| Formula | System | Theory | Remark | ⁶⁷Zn quadrupolar coupling constant C_Q [MHz] |
|---|---|---|---|---|
| amorphous InGaZnO4 | Zn atom (bonded to 4 O; 3.43 Å from the defect) at an O vacancy holding one H (charge +1; as H on metal; the missing O was bonded to 1 In and 3 Zn; nearest metals Zn at 1.8 Å, Zn at 2.0 Å, In at 2.2 Å, Zn at 2.6 Å and Ga at 3.3 Å) | HSE06 on r2SCAN geometries | such values missed their lab check; a learned potential made the glass | 19.8 |